LaSnSe [P4/nmm] by r2SCAN+SOC → E_f -1.54 eV atom⁻¹
orthorhombic Ti2TaAlIr4Co8 [Fmm2, orthorhombic] by DFT (r2SCAN) (remark: doubtful: it includes the strain energy of another functional's geometry) → E_f -0.33 eV atom⁻¹